HSE06 hybrid DFT gives amorphous Ge$_{32}$Sb$_8$Te$_{60}$ (remark: a learned potential made the glass) a theoretical E$_g$ (without band tails) of 1.246 eV.
HSE06 hybrid DFT gives amorphous Ge$_{27}$As$_{15}$Te$_{26.7}$Se$_{31.3}$ (remark: a learned potential made the glass) a theoretical E$_g$ (without band tails) of 1.653 eV.
r2SCAN+D3 gives amorphous Ge$_5$Si$_{14}$Te$_{59.1}$Se$_{21.9}$ (remark: a learned potential made the glass) a theoretical E$_g$ (without band tails) of 1.137 eV.
HSE06 hybrid DFT predicts that amorphous Ge$_5$As$_{40}$Te$_{49}$S$_6$ (remark: a learned potential made the glass) has a theoretical E$_g$ (without band tails) of 1.479 eV.